Formula	Space group	Case	Method	Remark	Electron affinity χ [eV]
RaGa2Br6	R3	sheet, 1 layer	r2SCAN+D3(BJ)+SOC	-	3.15
VSiO3	C2/c	(001) surface, 7.4 Å film	r²SCAN	not the ground state	4.07
LaCrOSe2(010)	No. 12	film thickness 5.8 Å	r²SCAN	-	3.45
Bi2In3SbTe9	Cm	sheet, 2 layers	rVV10	-	5.23
Ga2SeTe2(010)	No. 9	film thickness 14.0 Å	LDA	-	4.59
NaPSe3(110)	No. 12	film thickness 12.0 Å	TASK	-	3.71
LaYGeSe(11-20)	No. 160	film thickness 8.4 Å	r²SCAN	-	3.41
ordered Ge0.5Si0.5O2(010)	No. 7	film thickness 7.1 Å	HSE06@PBE	-	4.33
Sr2PtH6(110)	No. 64	film thickness 7.7 Å	PBEsol	-	1.96
CsO	Cmce	(110) surface, 8.0 Å film	r2SCAN+D4	-	0.51
Cs2HgClBr3(100)	No. 71	film thickness 5.4 Å	PBEsol	-	3.83
FrCuO2(100)	No. 63	film thickness 5.5 Å	PBEsol	-	2.08
ScTaO4 (scandium tantalate)	No. 31	(100) facet, film thickness 5.9 Å	HISS+SOC	-	2.08
Li4CuNCl2(100)	No. 71	film thickness 7.2 Å	r2SCAN+D3(BJ)	-	2.67
Fr2ThI6(10-10)	No. 164	film thickness 7.3 Å	HISS	-	2.08
ordered In0.75Ga0.25Se0.75S0.25	-	Cd replacing Ga (CdGa) (next to 1 In, 1 S and 2 Se) in a sheet, 1 out of 4	LDA	-	5.63